DFT results

According to DFT (r2SCAN), dolomite-type barium titanium borate (space group R-3, no. 148) has a density of 4.18 g/cm³, a signed distance to the hull of all other phases (positive above) of -15 meV per atom and a cohesive energy of the solid of 6.64 eV per atom.
At the optB86b-vdW level, Cs2SeBr6 (space group P-3m1) shows a formation energy from the elements of -1.0 eV per atom.
According to DFT-PBE, AgPdCrF6 (space group R3) has a formation energy from the elements of -1.7 eV per atom.
According to DFT (r2SCAN), ZrBeSi (space group Pnma) has a net spin moment of 0.0 Bohr magnetons per atom.
At the r²SCAN+U level, LiNiMnO₄ (space group Imma, no. 74) shows a formation energy from the elements of -1.7 eV per atom.
According to hybrid DFT (HSE06), Cs₃Li₃SbAs (space group R3m, no. 160) has a calculated band gap Eg of 1.7 eV.
According to r²SCAN+U, Na₃VNF₅ (space group P-1, no. 2) has a site magnetic moment (max.) of 1.70 μ_B, a μ0M of 0.00 T and an energy advantage of parallel spin alignment over the best alternative arrangement of -239.5 meV per magnetic atom.
According to DFT-PBE, Eu₂GdGaS₅ (space group P-1, no. 2) has a net spin moment of 0.8 Bohr magnetons per atom.